Calculated properties

1. AgAu3Sn2S4Te2 [P1]: PBEsol density 7.024 g/cm³, mean distance to the nearest neighbour 2.438 Å, lattice constant a 6.944 Å, lattice constant b 7.017 Å, lattice constant c 7.121 Å, mean distance from Ag to its 4 nearest neighbours 2.629 Å
2. CdSnSCl2 [Cmcm], two-dimensional structure, 2 ML: TASK ionization energy 6.08 eV
3. In8P4As3Sb [P3m1]: r²SCAN lattice constant a 4.275 Å, lattice constant c 28.20 Å
4. SrCu2B2O6 [I4/mcm], F_i⁰, periodic cell with 44 atoms: HSE06 (remark: not the ground state) theoretical gap between filled and empty levels 0.294 eV, net spin moment of the cell 7 μB, largest spin moment on one atom 0.775 μB
5. InGaAl2N4 [I-4], In_Ga⁰, periodic cell with 32 atoms: PBEsol theoretical widest gap near the Fermi level 1.974 eV, theoretical gap between filled and empty levels 1.974 eV
6. MoRu2 [P63/mmc], (0001) surface, 13.0 Å film: HSEsol density of states within about 0.2 eV of the Fermi level 0.761 states/eV per atom
7. 2H-NbTe2, two-dimensional structure, 3 ML: rVV10 cleavage energy 0.57 J/m2
8. Lu2Sc4Zn5Si [C2/m]: MACE-MPA-0 (machine-learned potential) shear modulus (Hill average) 37.34 GPa, Young's modulus (Hill average) 94.52 GPa, highest zone-centre vibration of the computed cell 248.2 cm⁻¹, energy of mixing from Sc6Zn5Si and Lu6Zn5Si in the Cmmm structure 6.013 meV/atom, Poisson's ratio (Hill average) 0.266, longitudinal speed of sound in a polycrystal 4.286 km/s
9. Zr6RuTe2 [P31m], Br_Te, 1 in every 6 substituted: MS-PBEl density of states within about 0.4 eV of the Fermi level 0.783 states/eV per atom
10. VMo2(010) surface [Cmcm], film thickness 19.5 Å: LDA (remark: doubtful: the k-mesh, or the interpolation on it, may be too coarse) density of states within about 0.2 eV of the Fermi level 0.695 states/eV per atom
11. Ti2IrPdCu2Al2 [P-4m2]: SG4 density of states within about 0.4 eV of the Fermi level 0.550 states/eV per atom
12. SrPtAl2Si(100) surface [I4mm], film thickness 12.6 Å: PBEsol theoretical band gap 0.00 eV